formula  system  functional  remark  base-10 logarithm of the rate constant (s⁻¹) at 300 °C, with the adsorbed state as the initial state  base-10 logarithm of the rate constant (s⁻¹) at 400 °C, with the adsorbed state as the initial state
SiO2(101) surface (α-cristobalite) bearing 4.9 OH/nm² as single silanols  reaction O-V(NMe2)3* + H2O → O-V(NMe2)2(OH)* + HNMe2 (co-reactant's ligand exchange; following O-H* + V(NMe2)4 → O-V(NMe2)3* + HNMe2; the grafted V is bonded to one O of the surface), 1.63 nm² simulation cell  transition-state theory on ωB97M-V//r²SCAN+rVV10  r2SCAN+rVV10 missed its lab check on barriers; the reference surface isn't in its lowest form; the reference surface relaxed to a lower form  9.4  9.8